Calculations on Sc2In2GaN5 (R3m) with PBEsol yield a hole conductivity effective mass (directional harmonic mean) of 0.440 mₑ. With PBEsol, we obtain for monoclinic ordered Ge0.5Si0.5O2 (P21/c) (on the lattice of SnSiO4) (remark: doubtful) a hole conductivity effective mass (directional harmonic mean) of 0.460 mₑ. With PBE, we obtain for rhombohedral CdPO3 (R3) (-1.2% uniaxial strain along [0001]) (remark: doubtful) a hole conductivity effective mass (directional harmonic mean) of 5.545 mₑ. Calculations on tetragonal RbLaSn2O6 (I-42m) with PBEsol (remark: doubtful) yield a hole conductivity effective mass (directional harmonic mean) of 1.392 mₑ. With r²SCAN, we obtain for monoclinic PbCd5S2Se4 (Cm) (+1.5% uniaxial strain along [010]) (remark: doubtful) a hole conductivity effective mass (directional harmonic mean) of 0.930 mₑ. Calculations on monoclinic ScGaAl2N4 (Pm) (+1.8% shear strain between [001] and [010]) with PBE (remark: doubtful) yield a hole conductivity effective mass (directional harmonic mean) of 1.701 mₑ. With PBE, we obtain for La2TiBiO6 (R3) (remark: doubtful) a hole conductivity effective mass (directional harmonic mean) of 7.001 mₑ. Calculations on Mo4S5Se3 (P3m1) (-1.2% biaxial strain in the (0001) plane) with GFN1-xTB (tight binding) (remark: doubtful: it relaxed to a cell whose proportions differ from the given one's by over 8%) yield a hole conductivity effective mass (directional harmonic mean) of 1.109 mₑ, an energy relative to the unstrained structure of 2.960 meV atom⁻¹ and a ⟨σ∥⟩ (tension positive) of -2.160 GPa. With PBEsol, we obtain for orthorhombic Os2Si3 (Pbcn) (-1.5% biaxial strain in the (001) plane) a hole conductivity effective mass (directional harmonic mean) of 0.249 mₑ, an energy relative to the unstrained structure of 9.533 meV atom⁻¹ and a ⟨σ∥⟩ (tension positive) of -7.358 GPa. With PBEsol+D3(BJ), we obtain for rhombohedral AgHF2 (R-3m) (remark: doubtful) a hole conductivity effective mass (directional harmonic mean) of 5.134 mₑ. With PBE, we obtain for rhombohedral ordered Ge0.7Si0.3 (R3m) a hole conductivity effective mass (directional harmonic mean) of 0.071 mₑ. With PBE, we obtain for cubic Mg4SnSiO8 (F-43m) (+1.5% biaxial strain in the (001) plane) (remark: doubtful) a hole conductivity effective mass (directional harmonic mean) of 3.292 mₑ. With PBEsol, we obtain for tetragonal Ba3Zr2TiO9 (P4/mmm) (remark: doubtful) a hole conductivity effective mass (directional harmonic mean) of 1.246 mₑ. Calculations on tetragonal Na2Mg2CS (P4mm) (+1.5% biaxial strain in the (001) plane) with r²SCAN yield a hole conductivity effective mass (directional harmonic mean) of 0.910 mₑ. Calculations on ZnAl2O4 spinel (-3% biaxial strain in the (001) plane) with GLLB-SC yield a hole conductivity effective mass (directional harmonic mean) of 1.302 mₑ. Calculations on monoclinic Cu2ScAlO4 (C2/m) with PBEsol (remark: doubtful) yield a hole conductivity effective mass (directional harmonic mean) of 5.450 mₑ. Calculations on orthorhombic ordered Zr0.5Ti0.5O2 (Pnc2) with WC (remark: doubtful) yield a hole conductivity effective mass (directional harmonic mean) of 3.024 mₑ. Calculations on triclinic Ca2MgH4Bi2O10 (P-1) with PBEsol (remark: doubtful) yield a hole conductivity effective mass (directional harmonic mean) of 3.436 mₑ. Calculations on orthorhombic KScTi2O6 (Amm2) (on the lattice of KScZr2O6) with PBE+U yield a hole conductivity effective mass (directional harmonic mean) of 1.832 mₑ. Calculations on orthorhombic PbCd2SeTe2 (Imm2) with LDA yield a hole conductivity effective mass (directional harmonic mean) of 0.602 mₑ. Calculations on rhombohedral MgCN2 (R-3m) with PBEsol yield a hole conductivity effective mass (directional harmonic mean) of 1.178 mₑ. With r²SCAN, we obtain for orthorhombic BrF3 (Cmc21) (+1% uniaxial strain along [001]) a hole conductivity effective mass (directional harmonic mean) of 1.825 mₑ. With GLLB-SC, we obtain for alpha-quartz SiO2 (+1% uniaxial strain along [0001]) (remark: doubtful) a hole conductivity effective mass (directional harmonic mean) of 4.885 mₑ. Calculations on monoclinic Tl2ZnCl4 (P21) with LDA (remark: doubtful: it relaxed to a cell whose proportions differ from the given one's by over 8%) yield a hole conductivity effective mass (directional harmonic mean) of 1.296 mₑ. Calculations on SnGe6SeTe6 (Cm) (+4.5% uniaxial strain along [100], other dimensions held) with PBE yield a hole conductivity effective mass (directional harmonic mean) of 0.226 mₑ. Calculations on cubic perovskite MgTiO3 with PBE (remark: doubtful) yield a hole conductivity effective mass (directional harmonic mean) of 1.437 mₑ. Calculations on a nanosheet of ScFeCl6 (+1% biaxial strain in its plane) with PBEsol (remark: doubtful) yield a hole conductivity effective mass (directional harmonic mean) of 4.292 mₑ. With LDA, we obtain for trigonal CdZnSSe (P3m1) (+3% biaxial strain in the (11-20) plane) a hole conductivity effective mass (directional harmonic mean) of 0.215 mₑ, an energy relative to the unstrained structure of 13.41 meV atom⁻¹ and a ⟨σ∥⟩ (tension positive) of 3.280 GPa. Calculations on monoclinic ordered GeS0.125Se0.875 (Cm) (+2.4% biaxial strain in the (001) plane, other dimensions held) with optB88-vdW (remark: doubtful) yield a hole conductivity effective mass (directional harmonic mean) of 0.467 mₑ. With PBEsol+D3, we obtain for orthorhombic Al3P2As (Imm2) a hole conductivity effective mass (directional harmonic mean) of 0.304 mₑ, a modulus of rigidity (Hill average) of 43.07 GPa, an aggregate Young's modulus Y (VRH) of 110.0 GPa, a VRH Poisson's ratio of 0.277 and a Vickers hardness (empirical model) of 6.503 GPa. With AM05, we obtain for monoclinic ordered Si2.5Ge0.5N4 (Pm) a hole conductivity effective mass (directional harmonic mean) of 1.024 mₑ. Calculations on CaAg2GeO4 (I-42m) (+1.6% uniaxial strain along [100]) with PBEsol yield a hole conductivity effective mass (directional harmonic mean) of 2.275 mₑ, an energy relative to the unstrained structure of 0.432 meV atom⁻¹ and an applied uniaxial stress (σ > 0 for tension) of 0.628 GPa.